DFT results

Compound  Symmetry  Theory  Energy of mixing from CuAlO2 and CuGaO2 in the P63/mmc structure [meV/atom]
monoclinic GaAl3Cu4O8  C2/m, No. 12  PBEsol  6.447